First-principles data

## transition state for the gas-phase addition reaction WO$_2$Cl$_2$ + GeH$_4$ → W(GeH$_3$O)(OH)Cl$_2$, S = 0 pathway
ωB97X-D3(BJ) results
H-Ge distance (breaking bond): 1.99 Å
H-Ge Mayer bond order (breaking bond): 0.31
H-O distance (forming bond): 1.09 Å
H-O Mayer bond order (forming bond): 0.67
Ge-O distance (forming bond): 2.11 Å
Ge-O Mayer bond order (forming bond): 0.52